{"compound": "Ga3AlBN5", "space_group": "No. 160", "method": "BEEF-vdW", "average electron effective mass [m_e]": 0.24}
{"compound": "MnS2", "space_group": "P63mc", "system": "-3.6% biaxial strain in the (0001) plane", "method": "rev-vdW-DF2", "D(E) averaged from about 0.2 eV below to about 0.2 eV above EF [states/eV per atom]": 0.478, "spin polarization around the Fermi energy [%]": -18.66, "maximum site-projected spin moment [μ_B]": 2.546, "MCA energy (positive for easy-axis anisotropy) [meV per atom]": -0.063, "magnetocrystalline anisotropy constant K (K > 0 for an easy axis) [MJ/m³]": -0.594, "orbital moment m_orb of the most strongly magnetic element [μ_B]": -0.001, "measured": "unstrained MnS2 (Pa-3): ordered moment = 5 μB (for Mn, 4.2 K)"}